Calculations on a Ga atom (neighbours O at 1.80, 1.82 and 1.83 Å; nearest metal Zn at 3.11 Å; 1.75 Å from the defect) with the most spin in its sphere at an O vacancy (charge +1; the missing O was bonded to 1 In, 1 Ga and 2 Zn; nearest metals Ga at 1.8 Å, Zn at 2.1 Å, In at 2.3 Å, Zn at 2.7 Å and Ga at 3.5 Å) in a-InGaZnO4 cooled at a rate of 270 × 10¹² K/s with HSE06 on r2SCAN geometries (remark: a learned potential made the glass; it may ionize in a larger cell; this form is never the stable one in HSE06) yield a l = 0 component of the spin population in the atom's PAW augmentation sphere of 0.056 electrons, a spin-up minus spin-down p occupancy of the atom's PAW sphere of 0.069 electrons and a n_d↑ − n_d↓ in the atom's PAW sphere of 0.013 electrons.